According to PBEsol, the Cd_Ag defect (site 3 of 3) in AgCu (#166) (doped with 6.67% cadmium) has an average DOS within approximately ±0.4 eV of the Fermi level of 0.279 states/eV per atom.